1. MnMg2Se3 (100) [Imm2], 4.2 Å film: r2SCAN (remark: not the ground state) max. atomic spin moment ms 4.406 μ_B